DFT results

crystal & symmetry & system & theory & remark & result \\
\hline
rhombohedral GaLu$_3$O$_6$ & R3 & - & SevenNet-l3i5 (machine-learned potential) & - & volume 12.7 Å³/atom \\
tetragonal ordered Mg$_{0.5}$Zn$_{0.5}$O & P4/mmm & uniaxial strain ε = -1.5% along [100] & PBE+D3 & - & volume 9.7 Å³/atom \\
trigonal CGeHfSn & P3m1 & - & DFT-PBE & doubtful: it includes the strain energy of another functional's geometry & formation energy 0.49 eV/atom \\
tetragonal CoNiRuSi$_6$ & I4mm & - & DFT-PBEsol & - & volume 13.3 Å³/atom \\